DFT results

Compound & Space group & Functional & Calculated G0W0 band gap without excitonic effects [eV] \\
\hline
TlBaHfTaO$_{6}$ & F$\bar{4}$3m, no. 216 & G₀W₀@r2SCAN, before the exciton & 3.54 \\